Crystal	Space group	Case	Theory	Remark	Result
Ti3Se (010) surface	Cmcm	4.7 Å film	mBEEF	-	average DOS within approximately ±0.2 eV of the Fermi level 0.895 states/eV per atom
MgTi2Sn	P4/mmm	In on the Mg site, 1 in 8	LDA	doubtful: it includes the strain energy of another functional's geometry	substitution energy -0.38 eV